With DFT (r2SCAN), we obtain for K4UO2(PO4)2 (P42/nmc) a number of electrons in occupied 3p states per K atom of 6.0, a centroid of the occupied K 3p PDOS (E_VBM = 0) of -11.52 eV, a number of electrons in occupied 6d states per U atom of 1.7, a centroid of the occupied U 6d PDOS (E_VBM = 0) of -3.49 eV, a number of electrons in occupied 5f states per U atom of 2.5 and a centroid of the occupied U 5f PDOS (E_VBM = 0) of -1.84 eV.